First-principles data

Task: estimate the transition-state theory on rev-vdW-DF2//r²SCAN+rVV10 result for the reaction N-Hf(NH2)2(NMe2)* + NH3 → N-Hf(NH2)3* + HNMe2 (co-reactant's ligand exchange; following N-H* + Hf(NMe2)4 → N-Hf(NMe2)3* + HNMe2 and then N-Hf(NMe2)3* + NH3 → N-Hf(NH2)(NMe2)2* + HNMe2 and then N-Hf(NH2)(NMe2)2* + NH3 → N-Hf(NH2)2(NMe2)* + HNMe2; the grafted Hf is bonded to one N, one NH and one NH2 of the surface) on β-Si3N4(0001) surface with 6.0 NH2/nm² and 6.0 NH/nm² (1.50 nm² surface cell) (remark: r2SCAN+rVV10 missed its lab check on barriers; the products lie above the transition state).
Answer: lg(r/s⁻¹) per free surface site, gas → TS, 1 Torr, 100 °C 0.7, lg(r/s⁻¹) per free surface site, gas → TS, 1 Torr, 200 °C 0.9, lg(r/s⁻¹) per free surface site, gas → TS, 1 Torr, 300 °C 1.1, lg(r/s⁻¹) per free surface site, gas → TS, 1 Torr, 400 °C 1.3, base-10 logarithm of the rate constant (s⁻¹) at 100 °C, with the adsorbed state as the initial state 3.6 and base-10 logarithm of the rate constant (s⁻¹) at 200 °C, with the adsorbed state as the initial state 5.6

Task: estimate the transition-state theory on HSE06-D3(BJ)//r²SCAN+rVV10 with a ωB97M-V cluster correction result for the reaction O-H* + Si2H6 → O-SiH2(SiH3)* + H2 (first ligand exchange) on amorphous SiO2 with 4.1 OH per nm² (1.45 nm² cell) (remark: r2SCAN+rVV10 missed its lab check on barriers; one patch of a glass that a learned potential made).
Answer: log_10 r for barrier crossing from the gas phase (r in s⁻¹ per unoccupied site, p = 1 Torr, T = 100 °C) -14.6, log_10 r for barrier crossing from the gas phase (r in s⁻¹ per unoccupied site, p = 1 Torr, T = 200 °C) -11.4, log_10 r for barrier crossing from the gas phase (r in s⁻¹ per unoccupied site, p = 1 Torr, T = 300 °C) -9.3, log_10 r for barrier crossing from the gas phase (r in s⁻¹ per unoccupied site, p = 1 Torr, T = 400 °C) -7.8, log_10 k(100 °C) for barrier crossing by the adsorbed reactant (k in s⁻¹) -12.1 and log_10 k(200 °C) for barrier crossing by the adsorbed reactant (k in s⁻¹) -7.3

Task: estimate the transition-state theory on RPBE//r²SCAN+rVV10 result for the reaction SnH4(g) + H* → SnH3* + H2(g) (exchange with a surface group; the molecule's Sn atom gives one of its own H atoms to the leaving group, and takes the surface's) at a surface Si atom on H-covered Si(110) (1.25 nm² cell) (remark: not checked against measurements).
Answer: lg(r/s⁻¹) per free surface site, gas → TS, 1 Torr, 400 °C -10.8, lg(r/s⁻¹) per free surface site, gas → TS, 1 Torr, 600 °C -7.2, lg(r/s⁻¹) per free surface site, gas → TS, 1 Torr, 800 °C -4.9 and lg(r/s⁻¹) per free surface site, gas → TS, 1 Torr, 1000 °C -3.3

Task: estimate the transition-state theory on RPBE//r²SCAN+rVV10 result for the reaction Si3H8(g) + H* → SiH3* + Si2H6(g) (exchange with a surface group; the molecule's Si atom gives one of its own H atoms to the leaving group, and takes the surface's) at a surface Ge atom next to Ge on H-terminated Si(001)-(2×1) (2.36 nm² surface cell) (remark: not checked against measurements).
Answer: lg(r/s⁻¹) per free surface site, gas → TS, 1 Torr, 400 °C -13.9, lg(r/s⁻¹) per free surface site, gas → TS, 1 Torr, 600 °C -10.3, lg(r/s⁻¹) per free surface site, gas → TS, 1 Torr, 800 °C -8.0 and lg(r/s⁻¹) per free surface site, gas → TS, 1 Torr, 1000 °C -6.4

Q: What does transition-state theory on HSE06-D3(BJ)//r²SCAN+rVV10 give for the etch step (*Ge)2(*GeF)GeF + HF(g) → (*Ge)(*GeF)GeF2 + *GeH (HF breaking the Ge-Ge back bond) on germanium (100) surface in the 2×1 reconstruction with one fluorine atom at each end of every dimer (1.28 nm² surface cell) (remark: r2SCAN+rVV10 missed its lab check on barriers)?
A: The common logarithm of the rate in s⁻¹ per empty site for crossing the barrier from the gas at 1 Torr and 25 °C is -19.0, the common logarithm of the rate in s⁻¹ per empty site for crossing the barrier from the gas at 1 Torr and 250 °C is -9.5, the common logarithm of the rate in s⁻¹ per empty site for crossing the barrier from the gas at 1 Torr and 600 °C is -4.4, the log10 of the forward rate constant (s⁻¹) at 25 °C, starting from the adsorbed reactant is -16.6, the log10 of the forward rate constant (s⁻¹) at 250 °C, starting from the adsorbed reactant is -4.1 and the log10 of the forward rate constant (s⁻¹) at 600 °C, starting from the adsorbed reactant is 2.5.